Simulation summary

r²SCAN-D4//PBE0-D3(BJ) predicts that the gas-phase reaction ZnMe(NHMe) → ZnHMe + HN=CH2 (remark: not checked against measurements) has an enthalpy change of the reaction at 298 K of 124.0 kJ mol⁻¹.
RPBE on r²SCAN+rVV10 geometries gives a short-circuited Mo(110)/Hf0.5Zr0.5O2(001)/Mo(110) capacitor with a polar Pca2_1 film (8 cation planes thick, ordered alloy, bcc Mo strained to fit the film, abrupt single-domain model, polarization counted from cubic fluorite, with 1/2 O removed and 1/2 F added for each outermost cation at its top interface, polarized away from the top interface) (remark: the same calculation in HSE06 missed its lab check) an electron injection barrier at the electrode from which the polarization points away of 1.37 eV, an electron Schottky barrier height with polarization pointing toward the interface of 1.26 eV, a hole Schottky barrier height with polarization pointing away from the interface of 2.79 eV and a depth of the valence-band maximum below the electrode Fermi level (P toward the interface) of 2.90 eV.